Simulation summary

With hybrid DFT (HSE06), we obtain for triclinic Li$_3$CaNbO$_5$ [#1] a ΔH$_f$ of -2.57 eV atom⁻¹.
Calculations on orthorhombic barium digermanide (BaGe$_2$) [#63] with DFT (r2SCAN) yield a ΔH$_f$ of -0.34 eV atom⁻¹.